Computed values

compound; symmetry; theory; electron density-of-states effective mass (HSE06) [m₀]
Ba2BiInSe5; #36; HSE06 with spin-orbit coupling where it matters, at 300 K; 0.94